Simulation summary

PBEsol predicts that tetragonal LuKTe2 (space group I4/mcm) has a harmonic average of the effective mass of holes over crystal directions of 0.801 mₑ.

AM05 predicts that In2Ga3N5 (space group R3m) (remark: doubtful: the gap is so narrow that the bands may be inverted) has a harmonic average of the effective mass of holes over crystal directions of 0.177 mₑ.

PBE gives AlTaO4 (space group Cmc21) (at 5 GPa) (remark: doubtful) a harmonic average of the effective mass of holes over crystal directions of 1.168 mₑ.

PBEsol predicts that rhombohedral Sc2InGaO6 (space group R3) has a harmonic average of the effective mass of holes over crystal directions of 1.449 mₑ.

PBEsol gives monoclinic RbH2PO3Te (space group Cm) (in the KH2PO3Te lattice) (remark: doubtful) a harmonic average of the effective mass of holes over crystal directions of 1.390 mₑ.

PBEsol gives trigonal Zn3S2Se (space group P31m) a harmonic average of the effective mass of holes over crystal directions of 0.355 mₑ.

PBE gives a 2D form of Pb3GeSSe2Te (remark: doubtful) a harmonic average of the effective mass of holes over crystal directions of 0.206 mₑ.

PBE+D3(BJ) predicts that trigonal Ag4ClI3 (space group P3m1) has a harmonic average of the effective mass of holes over crystal directions of 0.647 mₑ, a Hill shear modulus of 5.83 GPa, a Hill-averaged Young's modulus of 15.97 GPa, a c11 of 31.51 GPa and a c12 of 23.10 GPa.

PBEsol gives Bi2ScAlO6 (space group P4/mmm) (remark: doubtful) a harmonic average of the effective mass of holes over crystal directions of 1.324 mₑ.

LDA predicts that tetragonal GeSi5N8 (space group I-4) ((110) plane strained biaxially by -2%) (remark: doubtful) has a harmonic average of the effective mass of holes over crystal directions of 1.299 mₑ.

r2SCAN gives Cd2ZnSeTe2 (space group Imm2) (+3% biaxial strain in the (100) plane, other dimensions held) a harmonic average of the effective mass of holes over crystal directions of 0.194 mₑ, a strain energy of 16.64 meV/atom and a half-trace of the in-plane stress tensor (compression negative) of 2.868 GPa.

mBJ gives orthorhombic Ba3SrZr2O8 (space group Amm2) (remark: doubtful) a harmonic average of the effective mass of holes over crystal directions of 2.056 mₑ.

PBE predicts that a 2D form of ZrSn3S8 (uniaxial strain of +0.75% in the sheet plane, transverse to the shortest primitive vector) has a harmonic average of the effective mass of holes over crystal directions of 0.378 mₑ, a strain energy of 0.282 meV/atom and a σ_2D (uniaxial, tensile positive) of 0.431 N/m.

AM05 gives orthorhombic CaCdAsBr (space group Pmm2) (under 1 GPa) a harmonic average of the effective mass of holes over crystal directions of 1.878 mₑ.

rev-vdW-DF2 gives orthorhombic Cd2ZnF6 (space group Immm) (under 6 GPa) (remark: doubtful) a harmonic average of the effective mass of holes over crystal directions of 3.266 mₑ.

revPBE gives trigonal SnSi5C6 (space group P3m1) a harmonic average of the effective mass of holes over crystal directions of 0.614 mₑ.

r2SCAN predicts that rhombohedral Cs3Rb5O4 (space group R3m) (remark: doubtful) has a harmonic average of the effective mass of holes over crystal directions of 5.440 mₑ.

PBEsol gives monoclinic ZnCdIn4Se8 (space group C2) a harmonic average of the effective mass of holes over crystal directions of 0.233 mₑ.

LDA gives orthorhombic Hf2ZrTiO8 (space group Pmm2) a harmonic average of the effective mass of holes over crystal directions of 2.775 mₑ.

PBE+D3(BJ) gives MgCdZn2O4 (space group Cm) a harmonic average of the effective mass of holes over crystal directions of 0.499 mₑ.

PBE gives SnGe3HfSiN8 (space group Pm) (+0.75% uniaxial strain along [100]) (remark: doubtful) a harmonic average of the effective mass of holes over crystal directions of 1.604 mₑ.

LDA gives monoclinic In5AlP6 (space group Pm) a harmonic average of the effective mass of holes over crystal directions of 0.116 mₑ.

PBE gives Cs4PbSnSe6 (space group Cm) (remark: doubtful) a harmonic average of the effective mass of holes over crystal directions of 1.919 mₑ.

PBEsol gives GeSiO4 (space group C2221) (+1% uniaxial strain along [001]) a harmonic average of the effective mass of holes over crystal directions of 2.597 mₑ, a strain energy of 0.012 meV/atom and a uniaxial stress σ (positive in tension) of 0.418 GPa.

vdW-DF-cx predicts that monoclinic InGaAl2Se6 (space group Cm) (remark: doubtful) has a harmonic average of the effective mass of holes over crystal directions of 0.810 mₑ.

mBJ predicts that rhombohedral MgZnSn2O6 (space group R3) has a harmonic average of the effective mass of holes over crystal directions of 2.574 mₑ.

PBE gives Al4SbAs3 (space group P-43m) (+3% uniaxial strain along [001], other dimensions held) a harmonic average of the effective mass of holes over crystal directions of 0.171 mₑ, a strain energy of 6.589 meV/atom and a uniaxial stress σ (positive in tension) of 2.809 GPa.

rSCAN gives monoclinic Pb3CdSe4 (space group C2/m) ((100) in-plane biaxial strain of +3%, no out-of-plane cell relaxation) (remark: doubtful) a harmonic average of the effective mass of holes over crystal directions of 0.270 mₑ.

r2SCAN predicts that trigonal TiSSe (space group P3m1) (in the HfSSe lattice) has a harmonic average of the effective mass of holes over crystal directions of 0.215 mₑ.

r2SCAN predicts that rhombohedral LaFeAl2O6 (space group R32) (remark: not the ground state) has a harmonic average of the effective mass of holes over crystal directions of 1.363 mₑ and a maximum spin magnetic moment on a single atom of 4.061 μ_B.

r2SCAN gives rutile-type ZrO2 (space group P42/mnm) a harmonic average of the effective mass of holes over crystal directions of 1.940 mₑ.

PBEsol gives orthorhombic Pb2SbNbO6 (space group Amm2) ((001) in-plane biaxial strain of +2.4%, no out-of-plane cell relaxation) a harmonic average of the effective mass of holes over crystal directions of 0.452 mₑ, a strain energy of 9.728 meV/atom and a half-trace of the in-plane stress tensor (compression negative) of 4.235 GPa.